Calculated properties

When V2MoRe (F-43m) is calculated with r2SCAN, the lowest optical phonon at the zone centre (negative if imaginary) is 209.6 cm⁻¹.
When full-Heusler AlCo2Fe (-1% biaxial strain in the (001) plane) is calculated with SevenNet-0 (machine-learned potential) (remark: without LO-TO splitting), the top optical phonon is 318 cm⁻¹.